First-principles data

formula, symmetry, functional, result
Zr2FeGe, P21/m, r2SCAN, PDOS(EF) of zirconium 4d orbitals per eV per atom of Zr 0.68; PDOS(EF) of iron 3d orbitals per eV per atom of Fe 0.35; PDOS(EF) of germanium 4s orbitals per eV per atom of Ge 0.014; PDOS(EF) of germanium 4p orbitals per eV per atom of Ge 0.13
K5(CN2)3, Im-3m, r2SCAN, PDOS(EF) of carbon 2p orbitals per eV per atom of C 0.002; PDOS(EF) of nitrogen 2p orbitals per eV per atom of N 1.86
AgGaAl2, P4/mmm, r2SCAN, PDOS(EF) of silver 4d orbitals per eV per atom of Ag 0.054; PDOS(EF) of gallium 4s orbitals per eV per atom of Ga 0.12; PDOS(EF) of gallium 4p orbitals per eV per atom of Ga 0.18; PDOS(EF) of aluminum 3p orbitals per eV per atom of Al 0.28
U3Ir3Sb4, I-43d, r2SCAN, PDOS(EF) of uranium 6d orbitals per eV per atom of U 0.41; PDOS(EF) of uranium 5f orbitals per eV per atom of U 1.49; PDOS(EF) of iridium 5d orbitals per eV per atom of Ir 0.40; PDOS(EF) of antimony 5s orbitals per eV per atom of Sb 0.020; PDOS(EF) of antimony 5p orbitals per eV per atom of Sb 0.30
Ru3Al2Sn, P4/mmm, r2SCAN, PDOS(EF) of ruthenium 4d orbitals per eV per atom of Ru 1.21; PDOS(EF) of aluminum 3p orbitals per eV per atom of Al 0.13; PDOS(EF) of tin 5s orbitals per eV per atom of Sn 0.009; PDOS(EF) of tin 5p orbitals per eV per atom of Sn 0.11
Hg7CdH12, P-1, r2SCAN, PDOS(EF) of mercury 5d orbitals per eV per atom of Hg 0.001; PDOS(EF) of cadmium 4d orbitals per eV per atom of Cd 0.00; PDOS(EF) of hydrogen 1s orbitals per eV per atom of H 0.003
Sc2Mg2CuAgAu2, P-4m2, r2SCAN, PDOS(EF) of scandium 3d orbitals per eV per atom of Sc 1.12; PDOS(EF) of copper 3d orbitals per eV per atom of Cu 0.11; PDOS(EF) of silver 4d orbitals per eV per atom of Ag 0.053; PDOS(EF) of gold 5d orbitals per eV per atom of Au 0.072
Mn2GaC, R3m, r2SCAN, PDOS(EF) of manganese 3d orbitals per eV per atom of Mn 0.68; PDOS(EF) of gallium 4s orbitals per eV per atom of Ga 0.020; PDOS(EF) of gallium 4p orbitals per eV per atom of Ga 0.12; PDOS(EF) of carbon 2p orbitals per eV per atom of C 0.050
Tb2Ni2Zn, Immm, r2SCAN, PDOS(EF) of terbium 5d orbitals per eV per atom of Tb 0.71; PDOS(EF) of nickel 3d orbitals per eV per atom of Ni 0.37; PDOS(EF) of zinc 3d orbitals per eV per atom of Zn 0.010
Mg2Ir3In, Cmmm, r2SCAN, PDOS(EF) of iridium 5d orbitals per eV per atom of Ir 0.43; PDOS(EF) of indium 5s orbitals per eV per atom of In 0.024; PDOS(EF) of indium 5p orbitals per eV per atom of In 0.20
Ag8VS6, Pmn2_1, r2SCAN, PDOS(EF) of silver 4d orbitals per eV per atom of Ag 0.017; PDOS(EF) of vanadium 3d orbitals per eV per atom of V 0.95; PDOS(EF) of sulfur 3p orbitals per eV per atom of S 0.075
Sr3Fe2OsO9, P-3m1, r2SCAN+U, PDOS(EF) of strontium 4d orbitals per eV per atom of Sr 0.047; PDOS(EF) of iron 3d orbitals per eV per atom of Fe 0.028; PDOS(EF) of osmium 5d orbitals per eV per atom of Os 1.95; PDOS(EF) of oxygen 2p orbitals per eV per atom of O 0.26
Ba2SrIn2Bi4, C2/m, r2SCAN+rVV10, PDOS(EF) of barium 5d orbitals per eV per atom of Ba 0.12; PDOS(EF) of strontium 4d orbitals per eV per atom of Sr 0.094; PDOS(EF) of indium 5s orbitals per eV per atom of In 0.14; PDOS(EF) of indium 5p orbitals per eV per atom of In 0.11; PDOS(EF) of bismuth 6s orbitals per eV per atom of Bi 0.020; PDOS(EF) of bismuth 6p orbitals per eV per atom of Bi 0.19
Rh7Pt5, C2/m, r2SCAN, PDOS(EF) of rhodium 4d orbitals per eV per atom of Rh 1.73; PDOS(EF) of platinum 5d orbitals per eV per atom of Pt 1.13
Mg5Ni, C2/m, r2SCAN, PDOS(EF) of nickel 3d orbitals per eV per atom of Ni 0.44
NiAuZn, I4mm, r2SCAN, PDOS(EF) of nickel 3d orbitals per eV per atom of Ni 0.55; PDOS(EF) of gold 5d orbitals per eV per atom of Au 0.087; PDOS(EF) of zinc 3d orbitals per eV per atom of Zn 0.009
MoCoP, Pnma, r2SCAN, PDOS(EF) of molybdenum 4d orbitals per eV per atom of Mo 0.58; PDOS(EF) of cobalt 3d orbitals per eV per atom of Co 0.38; PDOS(EF) of phosphorus 3p orbitals per eV per atom of P 0.049
LaPd5In2, Immm, r2SCAN, PDOS(EF) of lanthanum 5d orbitals per eV per atom of La 0.35; PDOS(EF) of lanthanum 4f orbitals per eV per atom of La 0.044; PDOS(EF) of palladium 4d orbitals per eV per atom of Pd 0.18; PDOS(EF) of indium 5s orbitals per eV per atom of In 0.081; PDOS(EF) of indium 5p orbitals per eV per atom of In 0.51
Bi6ZrO12, R-3, r2SCAN, PDOS(EF) of bismuth 6s orbitals per eV per atom of Bi 0.23; PDOS(EF) of bismuth 6p orbitals per eV per atom of Bi 0.074; PDOS(EF) of zirconium 4d orbitals per eV per atom of Zr 0.11; PDOS(EF) of oxygen 2p orbitals per eV per atom of O 0.42
Ni3TiTe4, P-43m, r2SCAN, PDOS(EF) of nickel 3d orbitals per eV per atom of Ni 1.02; PDOS(EF) of titanium 3d orbitals per eV per atom of Ti 0.70; PDOS(EF) of tellurium 5s orbitals per eV per atom of Te 0.010; PDOS(EF) of tellurium 5p orbitals per eV per atom of Te 0.56
Ca3LaSe4, Cmmm, r2SCAN+rVV10, PDOS(EF) of calcium 3d orbitals per eV per atom of Ca 0.25; PDOS(EF) of lanthanum 5d orbitals per eV per atom of La 0.96; PDOS(EF) of lanthanum 4f orbitals per eV per atom of La 0.12; PDOS(EF) of selenium 4p orbitals per eV per atom of Se 0.035
Gd, Fm-3m, r2SCAN, PDOS(EF) of gadolinium 5d orbitals per eV per atom of Gd 0.81; PDOS(EF) of gadolinium 4f orbitals per eV per atom of Gd 0.027
Sc5ZrNi4, P4/mmm, r2SCAN, PDOS(EF) of scandium 3d orbitals per eV per atom of Sc 0.58; PDOS(EF) of zirconium 4d orbitals per eV per atom of Zr 1.22; PDOS(EF) of nickel 3d orbitals per eV per atom of Ni 0.41
HfRuP, Pnma, r2SCAN, PDOS(EF) of hafnium 5d orbitals per eV per atom of Hf 0.66; PDOS(EF) of ruthenium 4d orbitals per eV per atom of Ru 0.83; PDOS(EF) of phosphorus 3p orbitals per eV per atom of P 0.16
Ca2Au5Al2, P4/mmm, r2SCAN, PDOS(EF) of calcium 3d orbitals per eV per atom of Ca 0.30; PDOS(EF) of gold 5d orbitals per eV per atom of Au 0.057; PDOS(EF) of aluminum 3p orbitals per eV per atom of Al 0.42
Zr4Ni2S, C2/m, r2SCAN, PDOS(EF) of zirconium 4d orbitals per eV per atom of Zr 0.71; PDOS(EF) of nickel 3d orbitals per eV per atom of Ni 0.34; PDOS(EF) of sulfur 3p orbitals per eV per atom of S 0.058
La2RhGa3, Cm, r2SCAN, PDOS(EF) of lanthanum 5d orbitals per eV per atom of La 0.79; PDOS(EF) of lanthanum 4f orbitals per eV per atom of La 0.098; PDOS(EF) of rhodium 4d orbitals per eV per atom of Rh 0.41; PDOS(EF) of gallium 4s orbitals per eV per atom of Ga 0.057; PDOS(EF) of gallium 4p orbitals per eV per atom of Ga 0.38
VIr3Al2, P4/mmm, r2SCAN, PDOS(EF) of vanadium 3d orbitals per eV per atom of V 0.74; PDOS(EF) of iridium 5d orbitals per eV per atom of Ir 0.22; PDOS(EF) of aluminum 3p orbitals per eV per atom of Al 0.073
NiPdCu6, P4/mmm, r2SCAN, PDOS(EF) of nickel 3d orbitals per eV per atom of Ni 0.68; PDOS(EF) of palladium 4d orbitals per eV per atom of Pd 0.17; PDOS(EF) of copper 3d orbitals per eV per atom of Cu 0.18
NbVIr2, P4/mmm, r2SCAN, PDOS(EF) of niobium 4d orbitals per eV per atom of Nb 0.60; PDOS(EF) of vanadium 3d orbitals per eV per atom of V 0.75; PDOS(EF) of iridium 5d orbitals per eV per atom of Ir 0.25
Mn6NiRh, P4/mmm, r2SCAN, PDOS(EF) of manganese 3d orbitals per eV per atom of Mn 0.41; PDOS(EF) of nickel 3d orbitals per eV per atom of Ni 0.46; PDOS(EF) of rhodium 4d orbitals per eV per atom of Rh 0.15
BaSr2Zn6, P6/mmm, r2SCAN, PDOS(EF) of barium 5d orbitals per eV per atom of Ba 1.21; PDOS(EF) of strontium 4d orbitals per eV per atom of Sr 0.90; PDOS(EF) of zinc 3d orbitals per eV per atom of Zn 0.006